DFT results

When RbBaSrO6Br [R3m] is calculated with PBEsol (remark: doubtful), the εs is 10.9.
We ran r2SCAN on Pd7Cu [Fm-3m] and found that its EPC constant λ is 0.323 and its electronic mean free path at T = 300 K is 8.397 nm.
We ran PBEsol on TaTiSiC3 [P3m1] and found that its volume is 12.3 A^3/atom.
We ran revTPSS on CoNiGeSi3 [R3m] (+1.6% uniaxial strain along [0001]) and found that its calculated VBM–CBM gap is 0.00 eV.
We ran MACE-MPA-0 (machine-learned potential) on Nb2VZn [P4/mmm] and found that its elastic stiffness coefficient c44 is 33.63 GPa, its ν_VRH is 0.386, its speed of sound (longitudinal, polycrystalline) is 4.915 km s⁻¹, its speed of sound (shear waves, polycrystal) is 2.119 km s⁻¹ and its Debye temperature ΘD from the average sound velocity is 283.1 K.
When CdIn2PbCl6 [R3] is calculated with vdW-DF, the volume is 33.1 A^3/atom.
When Bi4SSe5 [C2/m] is calculated with r2SCAN, the volume is 30.7 A^3/atom.
When Cd2Zn2S3Se [Cmm2] is calculated with r2SCAN+D3(BJ), the orientationally averaged effective hole mass (harmonic average) is 0.361 m_0.